Calculated properties

[HSE06+BSE] beta-Y2Si2O7 (C2/m): RI at 589 nm (incl. excitons) = 1.852; vs observed: Y2Si2O7 (phase not stated): refractive index = 1.731 (at 589 nm, least principal value)
[HSE06+BSE] ScCa₂SbO₆ (Fm3̄m): RI at 589 nm (incl. excitons) = 2.059